DFT results

Formula	Space group	System	Method	Result	measured
NaB3	P4/mbm	Mg on Na's site	the study of a defect (r2SCAN, against HSE06's band edges)	defect formation energy at mid-gap under the most favorable growth conditions 0.91 eV	-
Ca₂Rh₁₂Ge₇	P6̄, no. 174	-	DFT (r2SCAN)	B0 176 GPa	-
MgSn₂O₅	Cmcm, no. 63	-	hybrid DFT (HSE06)	calculated band gap 3.67 eV	-
CdGeN2	Pna21	-	hybrid DFT (HSE06)	calculated minimum direct band gap 2.24 eV	-
W	Pm3̄n, no. 223	(110) surface	DFT (r2SCAN)	surface energy per unit area 3.79 J m-2	W (Im-3m): mean surface energy = 2.8 J/m² (crystal-vapor)
MnNi₅	Cmmm, no. 65	-	DFT (r2SCAN)	mean formation energy of a set of vacancies 1.80 eV	-
Sr2ZnP2	Cmc21	start: r²SCAN	GW (G₀W₀@r2SCAN)	calculated band gap 1.77 eV	-
GeSi7	P-43m	-	r2SCAN+rVV10	degree of elongation of the equilibrium particle shape 1; flatness of the Wulff polyhedron 1; Wulff-shape surface energy Σγ_hkl A_hkl/ΣA_hkl 1.61 J m-2; ΔEf (5 nm particle) 0.258 eV atom⁻¹; degree of sphericity of the equilibrium crystal habit 0.96	-